Simulation summary

When O_i near the a-Al₂O₃/a-InGa₃Zn₂O₈ interface (0.2 Å into the amorphous InGa3Zn2O8 from interface 1, bonded to 1 O at charge +2, bonded to 2 Ga + 2 Zn at charge -2) is calculated with TASK (remark: one site in one model; a metastable level in HSE06; the glass itself may hold the carrier; includes a wider rearrangement of the stack; its depth differs with its charge; the same calculation in HSE06 missed its lab check), the transition level above valence band of amorphous InGa3Zn2O8 (+1/-1) is 0.69 eV.